orthorhombic As1 Cd1 P1 (space group Pna2₁, #33) by r²SCAN+rVV10 → pressure derivative of the average refractive index (dn/dP) -2.40 10⁻³ per GPa, maximum stress-optic coefficient 49.27 per TPa, maximum acousto-optic figure of merit M2 for longitudinal waves 21.31 10⁻¹⁵ s³/kg, largest Brillouin scattering figure of merit n⁷p²/ρv 292 10⁻⁹ m² s/kg
monoclinic Ag1 Ga1 Mg1 Se3 (space group Cc, #9) by r²SCAN+rVV10 → pressure derivative of the average refractive index (dn/dP) -0.05 10⁻³ per GPa, maximum stress-optic coefficient 38.93 per TPa, maximum acousto-optic figure of merit M2 for longitudinal waves 6.51 10⁻¹⁵ s³/kg, largest Brillouin scattering figure of merit n⁷p²/ρv 191 10⁻⁹ m² s/kg
TbTiO3F (space group P21/c) by r²SCAN → pressure derivative of the average refractive index (dn/dP) 3.60 10⁻³ per GPa, maximum stress-optic coefficient 6.53 per TPa, maximum acousto-optic figure of merit M2 for longitudinal waves 1.98 10⁻¹⁵ s³/kg, largest Brillouin scattering figure of merit n⁷p²/ρv 243.8 10⁻⁹ m² s/kg
chalcopyrite CuBSe₂ (space group I-42d, #122) by r²SCAN+rVV10 → pressure derivative of the average refractive index (dn/dP) -1.18 10⁻³ per GPa, maximum stress-optic coefficient 26.68 per TPa, maximum acousto-optic figure of merit M2 for longitudinal waves 16.92 10⁻¹⁵ s³/kg, largest Brillouin scattering figure of merit n⁷p²/ρv 302 10⁻⁹ m² s/kg